Calculated properties

CoPSe(010) surface (Pca2₁), 11.1-Å-thick slab by HISS (remark: doubtful: it includes the strain energy of another functional's geometry) -> surface energy γ 0.8 J m-2
Pd₇Cu₅(100) surface (C2/m), 3.6-Å-thick slab by PBEsol -> surface energy γ 2.0 J m-2
LaNiO₆I(112̄0) surface (P312), 7.8-Å-thick slab by CHGNet 0.3.0+D3(BJ) (machine-learned potential) -> surface energy γ 1.1 J m-2
CaLa₂ThN₄(100) surface (I4/mmm), 12.8-Å-thick slab by PET-OMat-S (machine-learned potential) -> surface energy γ 0.7 J m-2